optB88-vdW//rev-vdW-DF2 gives the reaction Ru(EtCp)(dmpd)* + O* → Ru(CH3C(CH)CHC(CH2)CH3)(EtCp)* + OH* on Ru(10-15) precovered with 5.9 O per nm² (1.69 nm² cell, dmpd: 2,4-dimethylpentadienyl) (remark: the same calculation in rev-vdW-DF2 missed its lab check on clean surfaces' barriers; the barrier may be far too high, as the path may not begin at the reactant's lowest pose; the layer rearranges into a higher form than its reference, and a lower one may exist; the search may have missed a lower arrangement of the layer; the clean surface's cell may differ in width; it binds differently on the clean surface) an energy of the transition state less that on the clean surface, both relative to the gas of 3.45 eV.
optB88-vdW//rev-vdW-DF2 gives HCOOH* decomposition to CHOH* and O* on the (111) face of iridium carrying 1.9 acetylacetonate groups per square nanometer (1.61 nm² cell, acac: acetylacetonate) (remark: the same calculation in rev-vdW-DF2 missed its lab check on clean surfaces' barriers; the clean surface's cell may differ in width) an energy of the transition state less that on the clean surface, both relative to the gas of -0.04 eV.